First-principles data

[HISS] ZrPd6Ga [Amm2]: DOS within ~0.4 eV of EF = 0.185 states/eV per atom
[r²SCAN] CoPd3Ti8 [P4/mmm, #123], ε_biax = +3% in the (110) plane, all other strains zero: DOS within ~0.4 eV of EF = 0.757 states/eV per atom, spin polarization ratio near the Fermi energy = 2.48 %, maximum local spin moment = 1.310 μ_B
[r²SCAN] Mg2NiS4 [Imma, #74]: DOS within ~0.4 eV of EF = 0.453 states/eV per atom
[LDA] Co3Ni4RuSi4 [P-1, #2], -2% equibiaxial strain in (100): DOS within ~0.4 eV of EF = 0.763 states/eV per atom
[rVV10] NbPt3S3Se5 [P3m1, #156]: DOS within ~0.4 eV of EF = 0.353 states/eV per atom
[MVS] Ge2Ni4Si2Ti3 [Immm, #71]: DOS within ~0.4 eV of EF = 0.516 states/eV per atom
[AM05] Ba3Au2Zn2P4 [P-3m1]: DOS within ~0.4 eV of EF = 0.177 states/eV per atom
[PBEsol] CrGa [Pm-3m, #221]: DOS within ~0.4 eV of EF = 0.942 states/eV per atom, GH = 35.10 GPa, aggregate Young's modulus Y (VRH) = 95.44 GPa, maximum local spin moment = 2.777 μ_B, Poisson's ratio (Hill) = 0.360
[PBEsol+SOC] MnAu9Cu2 [P4/mmm]: DOS within ~0.4 eV of EF = 0.388 states/eV per atom, maximum local spin moment = 4.016 μ_B, magnitude of the largest atomic orbital magnetic moment = 0.020 μ_B
[HSE06] CuGeSiP3 [Cm], -1.5% biaxial strain in the (100) plane: DOS within ~0.4 eV of EF = 0.070 states/eV per atom
[r²SCAN] CaMoO3 [I4/mcm], on the lattice of SrMoO3: DOS within ~0.4 eV of EF = 0.492 states/eV per atom
[HSE06] La2Mn4Sn4Y [Immm, #71] (remark: not the ground state): DOS within ~0.4 eV of EF = 0.493 states/eV per atom, spin polarization ratio near the Fermi energy = -66.13 %, maximum local spin moment = 4.095 μ_B
[r²SCAN] Bi3Co2La9Ni [P-3m1, #164], uniaxial [1-100] strain of -1.2% (remark: doubtful: the cells may differ in a second way, such as a distortion that only some of them made, so their differences needn't come from the stated change): DOS within ~0.4 eV of EF = 0.926 states/eV per atom
[rVV10] AgBr12Sb2 [P-1, #2], ε_biax = +2.4% in the (001) plane, all other strains zero: DOS within ~0.4 eV of EF = 0.644 states/eV per atom, energy relative to the unstrained structure = 4.192 meV per atom, direction-averaged in-plane stress σip (positive for tension) = 0.843 GPa
[r²SCAN] B2FeW [Pnma, #62], uniaxial [001] strain of +1%: DOS within ~0.4 eV of EF = 0.441 states/eV per atom, energy relative to the unstrained structure = 0.905 meV per atom, applied uniaxial stress (σ > 0 for tension) = 3.077 GPa
[PBEsol] Cu4GeHfO8 [C2/m, #12]: DOS within ~0.4 eV of EF = 0.616 states/eV per atom, spin polarization ratio near the Fermi energy = -30.10 %, maximum local spin moment = 0.708 μ_B